DFT results

monoclinic Cs2RbK3At6 (space group No. 8); DFT-HSE06; average distance from K to its 6 nearest neighbors 3.707 Å; average distance from Rb to its 6 nearest neighbors 3.791 Å
monoclinic K2AcScSe4 (space group No. 10); DFT-r2SCAN; average distance from K to its 6 nearest neighbors 3.349 Å